Simulation summary

CsCNSe [Pnma], (010) surface, 9.5 Å film by HSE12 => calculated E_gap 4.93 eV